DFT results

MACE-MPA-0 (machine-learned potential) gives YAg5 (F-43m, No. 216) (remark: without LO-TO splitting) an ω_max(Γ) of 226 cm-1. DFT-LDA predicts that RbLiZnF6 (P312, No. 149) (uniaxial strain ∥ [0001]: +1.5%, transverse dimensions constant) (remark: without LO-TO splitting) has an ω_max(Γ) of 500 cm-1. DFT (PBEsol) predicts that Ba4AuZn (P4/mmm, No. 123) (constrained to the Ba4CuZn lattice) (remark: without LO-TO splitting) has an ω_max(Γ) of 114 cm-1. HSE06 hybrid DFT predicts that Nb3Rh (Fm-3m, No. 225) (remark: without LO-TO splitting) has an ω_max(Γ) of 236 cm-1. HSE06 hybrid DFT predicts that D023 Pd3In (uniaxial strain ε = -1% along [001]) (remark: without LO-TO splitting) has an ω_max(Γ) of 202 cm-1. Stillinger-Weber (force field) gives Cd3Hg2S4Te (Imm2) (+3% biaxial strain in the (100) plane) (remark: without LO-TO splitting) an ω_max(Γ) of 358 cm-1. DFT (PBEsol) predicts that InGa3AlN5 (R3m, No. 160) (biaxially strained by -0.8% in the (0001) plane) (remark: without LO-TO splitting) has an ω_max(Γ) of 769 cm-1. r2SCAN meta-GGA gives LuTaAs2 (P63/mmc) (remark: without LO-TO splitting) an ω_max(Γ) of 247 cm-1. r2SCAN+rVV10 gives TiWS2Te2 (P-6m2) (-2% uniaxial strain along [11-20]) (remark: without LO-TO splitting) an ω_max(Γ) of 375 cm-1. BLYP predicts that ZrAgAl (P-6m2, No. 187) (uniaxial strain ∥ [0001]: +1.5%, transverse dimensions constant) (remark: without LO-TO splitting) has an ω_max(Γ) of 278 cm-1. r2SCAN meta-GGA gives InAlP2 (P3m1, No. 156) (biaxially strained by -1.5% in the (0001) plane) (remark: without LO-TO splitting) an ω_max(Γ) of 423 cm-1. MACE-MPA-0 (machine-learned potential) gives Pt2RhAl (P4/mmm, No. 123) (remark: without LO-TO splitting) an ω_max(Γ) of 217 cm-1. DFT-LDA gives ZrTiTe4 (P2/m) (-1.2% biaxial strain in the (100) plane) (remark: without LO-TO splitting) an ω_max(Γ) of 259 cm-1. PET-OMat-S (machine-learned potential) predicts that In7Sn2 (P-31m, No. 162) (remark: without LO-TO splitting) has an ω_max(Γ) of 84 cm-1. r2SCAN+D3(BJ)-ATM predicts that silver aluminum disulfide (P-4m2, No. 115) (pressure: 1 GPa) (remark: without LO-TO splitting) has an ω_max(Γ) of 481 cm-1. EAM (force field) gives PtAg3 (Pm-3m, No. 221) (uniaxial strain ε = +1% along [111]) (remark: without LO-TO splitting) an ω_max(Γ) of 194 cm-1.